formula & system & functional & σnn(ε = 0%) [GPa] & σnn(ε = 3%) [GPa] & σnn(ε = 6%) [GPa] & σnn(ε = 9%) [GPa] & σnn(ε = 12%) [GPa] & σnn(ε = 15%) [GPa] \\
\hline
ideal fcc Cu crystal & pulled normal to (553) at 0 K with the lateral lattice held and no shear, in its smallest cell, which allows no slip, tension positive & RPBE & 0.0 & 5.1 & 9.2 & 12.5 & 14.9 & 16.6 \\